* NbC (P63/mmc), (10-10) surface, 8.1 Å film: DFT (r2SCAN) surface energy 2.6 J/m² [expt.: NbC (Fm-3m): mean surface energy = 2.35 J/m²]
* tetragonal NiCu2 (I4/mmm), neutral Ni monovacancy, 27-atom cell: DFT (PBE) mean outward shift of the defect site's first shell of neighbours -0.020 Å, largest shift of a host atom 0.049 Å
* HfVSi (P4/nmm): r2SCAN+rVV10 density of states within about 0.2 eV of the Fermi level 0.405 states/eV per atom
* WMoS3Se (Pm), sheet, 1 layer: PBE+D3(BJ) hole mass (harmonic mean over directions) 0.525 m_e
* InAlPSb (Pm): DFT (PBE) mean distance from P to its 4 nearest neighbours 2.542 Å
* orthorhombic SiCO4 (C222_1), (110) face, 4.5 Å film: RPBE electron affinity 1.4 eV
* hexagonal In2GaAlO6 (P-6m2), neutral Li interstitial, 30-atom cell: PBEsol+D3(BJ) calculated widest gap near the Fermi level 1.701 eV, calculated gap between filled and empty levels 0.000 eV
* monoclinic C2Si3 (Cm), B-for-Si substitution (site 2 of 6), 16.7% B: DFT (r2SCAN) (remark: doubtful) density of states within about 0.4 eV of the Fermi level 0.135 states/eV per atom
* cubic germanium diselenide (GeSe2) (Pa-3), (110) face, 9.6 Å film: DFT-LDA ionization potential 4.8 eV
* cubic strontium titanate, neutral Sr monovacancy, 40-atom cell: DFT (PBE) net spin moment of the cell 0.029 μB, largest spin moment on one atom 0.001 μB
* chalcopyrite-type zinc tin phosphide: optB86b-vdW (remark: doubtful: it includes the strain energy of another functional's geometry) energy of formation -0.2 eV per atom [expt.: formation enthalpy = -86.6 kJ/mol, or -0.224 eV/atom]
* WZrSi2, (010) thin film, about 10 Å thick (on the ordered crystal's own axes), with Ta for the outermost Zr: PBE+SOC work function 4.1 eV